{"compound": "amorphous SiO2 slab bearing 4.1 OH per square nanometer of surface", "system": "band of the O-H stretch of weakly hydrogen-bonded OH bonded to Si (one mode per cell) at the reacting site after the step O-H* + SiH3(NiPr2) → O-SiH3* + HNiPr2, simulation cell of 1.5 nm²", "method": "rev-vdW-DF2", "remark": "one small patch, and a learned potential made the glass; the product may have lower forms", "bond length averaged over the stretching bonds [Å]": 0.976}